DFT results

monoclinic Ti10TaNb (C2/m) by r²SCAN → mean bond length at the Ta site for 12-fold coordination 2.921 angstrom, mean bond length at the Nb site for 12-fold coordination 2.932 angstrom